Computed values

quartz (silicon(IV) oxide) (space group P3_121), (0001)-oriented surface, slab thickness = 7.3 Å; DFT (PBE); electron affinity: 4.92 eV [experiment: SiO2 (amorphous): electron affinity 0.9 eV (298 K)]
OI-hafnium(IV) oxide, (001)-oriented surface, slab thickness = 10.1 Å; vdW-DF-C09; electron affinity: 3.90 eV [experiment: HfO2 (phase not stated): electron affinity 2.7 eV]
zirconium silicon sulfide (space group P4/nmm), (100)-oriented surface, slab thickness = 3.5 Å; DFT (PBE); work function: 4.62 eV
hexagonal gadolinium sesquioxide, (0001)-oriented surface, slab thickness = 17.5 Å; DFT (PBEsol); ionization potential: 5.85 eV